reaction Cu(hfac)(vtms)* → Cu(hfac)* + vtms* on Al-terminated θ-CuAl2(001) precovered with 21.9 Cu per nm², 1.83 nm² cell, hfac: hexafluoroacetylacetonate, vtms: vinyltrimethylsilane, SiC5H12 by rev-vdW-DF2 (remark: the surface itself rearranges; counts from the reactant's rearranged layer; the layer is metastable) -> breaking Cu-C bond distance at the TS 2.54 Å, rigid-slab imaginary frequency at the first-order saddle point, given as a positive number 51 1/cm, Bader charge on the adsorbate in the transition state (net) -0.84 e, change in forward activation energy on including zero-point energy -0.03 eV